[r²SCAN on r²SCAN+rVV10 geometries] α-cristobalite SiO2 (101) with silanol number αOH = 4.9 nm⁻² (single silanols), surface O atom (bonded to Si, and to Ta of the adsorbate; 0.1 Å above the adsorbate-free surface's top heavy atom) beside the adsorbed product of the step O-Ta(NMe2)4* + NH3 → O-Ta(NH2)(NMe2)3* + HNMe2 (earlier: Ta(NMe2)5 binds at O-H and loses NMe2 as HNMe2), coverage 0.61 per nm² (remark: the product may have lower forms): ground-state Bader charge of O = -1.46 e, final-state partial charge on O from Bader analysis, including the charge of the core hole = -0.85 e
[r²SCAN on r²SCAN+rVV10 geometries] aminated m-HfO2(001) (3.8 μ-NH2 nm⁻², 3.8 μ-OH nm⁻²), O atom (in CO2; bonded to C, and to 2 Hf of the surface) of reacted CO2 (turned into CH2NO2 (with NH2 from the slab, on Hf)), coverage 0.95 per nm² (remark: the surface is metastable, as it has a lower form; other products may be lower): ground-state Bader charge of O = -1.30 e, final-state partial charge on O from Bader analysis, including the charge of the core hole = -0.76 e, core-hole-induced increase in the adsorbate's Bader electron count (overestimates CT) = 0.42